First-principles data

VTe2, sheet by hybrid DFT (HSE06) => largest spin moment on one atom 1.460 μB
TaNbSeSTe2 in P3m1, 1 + 1 superlattice by rev-vdW-DF2 => energy of formation -0.68 eV per atom
titanium orthosilicate (TiSiO₄) in Cmmm by DFT-PBE => volume 9.4 Å³ per atom
CoPtNi in P3m1 by PW91 => density of states within about 0.4 eV of the Fermi level 1.157 states/eV per atom, spin polarisation near the Fermi level -66.42 %, largest spin moment on one atom 1.818 μB
indium monotelluride (InTe), 2D sheet, bilayer, 180° twist, Te on top of Te by r2SCAN+D3(BJ) => binding energy of the two layers 0.137 J/m²
Al₂B₂N₂AsP in P3m1, (2+2) SL by PBE0@PBE => calculated band gap 1.71 eV
VNbN₂ in P-6m2 by SCAN (remark: doubtful: it includes the strain energy of another functional's geometry) => energy of formation -1.21 eV per atom
zirconium disulfide (ZrS₂), 2D sheet, parallel-stacked bilayer, S on top of Zr by DFT-PBE => ionization potential 6.34 eV
Sn2SSe3 in P3m1 by PBE+D3(BJ) => calculated band gap 0.52 eV
ordered Sn₀.₅Si₀.₅O₂ in F-43m by HSE06@PBE => calculated band gap 4.90 eV
CsCl-type cesium bromide by r2SCAN+SOC => hole mass (harmonic mean over directions) 1.151 m_e
Li₂Mg₂BiAs in P4mm, (1+1) SL by DFT (LDA) => density of states within about 0.4 eV of the Fermi level 0.170 states/eV per atom
sodium metasilicate (Na₂SiO₃) in Cmc2₁ by HSE06@PBE => calculated band gap 5.93 eV
ordered Al₀.₅Ga₀.₅As₀.₅P₀.₅ in Pmm2, (2+2) SL by DFT-PBE => density 3.792 g/cm³, mean distance to the nearest neighbour 2.424 Å, lattice constant a 3.973 Å, lattice constant b 3.974 Å, lattice constant c 11.24 Å, mean distance from Ga to its 4 nearest neighbours 2.421 Å
SrGaSi in Pmma, (1+1) SL by DFT-PBEsol => density of states within about 0.4 eV of the Fermi level 0.417 states/eV per atom
In2GaAlP4 in Cm by PET-OMat-S (machine-learned potential) => volume 23.6 Å³ per atom